First-principles data

According to r2SCAN, crystalline TaYN2 on amorphous ZrO2 with 7 O/nm² between them (remark: a learned potential made the glass; this method failed its lab check) has an effective work function of the metal on the dielectric of 3.730 eV.